Calculated properties

At the DD-r2SCAN level, V_Ti in anatase (TiO2) (μ_tot(q = 0) = 2 μB, μ_tot(q = -1) = 1 μB, q = -1 in a metastable atomic configuration) (remark: one charge is never the lowest (negative U)) shows a (0/−1) acceptor level above the valence band of 2.31 eV and a (0/−1) acceptor level below the conduction band of 1.66 eV.
At the optB88-vdW//rev-vdW-DF2 level, CH3CH2OH on Cl-precovered Ir(111) (7.8 Cl/nm²) (simulation cell of 1.03 nm² in the surface plane) (remark: the same calculation in rev-vdW-DF2 missed its lab check on clean surfaces; the layer rearranges into a higher form than its reference, and a lower one may exist; the search may have missed a lower arrangement of the layer) shows a surface binding energy of the adsorbate, E_b (negative if bound) of -0.81 eV and an E_ads − E_ads(clean surface), positive if weaker of 0.02 eV.
According to r2SCAN+rVV10, the etch step COF2(g) → COF (on 1 Si) + F (on 1 Si) (COF2 breaking its C-F bond) on bare Si(111)-(2×2) with adatoms and rest atoms (lateral cell area of 1.54 nm²) (remark: not checked against measurements; a barrierless path may exist; a higher saddle may lie on the way; other bonds change too; the path starts from an adduct; the saddle covers only a later part of the step; the saddle covers only part of the step) has a reverse activation energy of 2.81 eV.
At the optB88-vdW//rev-vdW-DF2 level, the reaction Al(EtCp)(CH3)* → Al(EtCp)* + CH3* on Al/Ru-terminated RuAl(110) (remark: this method puts whole depositions too far uphill; an adsorbate's ring lies on the surface, and has nearly left its metal) shows a reaction energy with each species adsorbed separately of 0.20 eV.
At the CCSD(T)//PBE0-D3(BJ) level, the gas-phase reaction Pb(NMe2)4 → Pb(NMe2)3 + NMe2 (remark: not checked against measurements; the program warned about an electronic state) shows a bond strength as the dissociation enthalpy at T = 298 K of 107.1 kJ mol⁻¹.
At the DD-r2SCAN level, Au on Si's site in 3C-SiC (F-43m) (net spin 2 μB at charge +1 and 3 μB at charge 0) (remark: such values missed their lab check) shows a vertical photoluminescence energy for electron capture at charge +1 of 1.71 eV, an optical ionization energy (vertical) for electron detrapping from charge 0 of 2.16 eV, a vertical photoluminescence energy for hole capture at charge 0 of 0.44 eV and a vertical hole photoionization energy of the defect in charge state +1 of 0.89 eV.
At the r2SCAN ΔSCF on r2SCAN+rVV10 geometries level, an O atom (in HO2; bonded to O, and to Hf of the surface) of reacted H2O2 (split into HO2 (on Hf) and H (on O)) on bare (001) surface of monoclinic HfO2 (θ = 0.95 nm⁻²) (remark: its lab check passed, but had no case like this; the surface is metastable, as it has a lower form; other products may be lower; less sure, as electrons probably drifted into a level that the hole pulls down) shows an O 1s core ionization energy (relative to the vacuum level of the surface with no adsorbate, calibrated using one experimental peak) of 537.97 eV, an E_B(O 1s) − E_B(substrate O 1s) of 1.92 eV and a screening component of the substrate-referenced oxygen 1s binding-energy shift of 0.58 eV.
According to rev-vdW-DF2, an ordered monolayer of the alkyne C12H5F17 (R-C≡CH → RCC* + ½ H2, R = 1H,1H,2H,2H-perfluorodecyl) on bare (110)-oriented tantalum surface (1-molecule cell, 2.61 molecules/nm²) (remark: this kind of calculation missed its lab check) has a monolayer thickness d between the uppermost atoms of the uncoated substrate and of the molecules, neglecting H of 11.6 Å.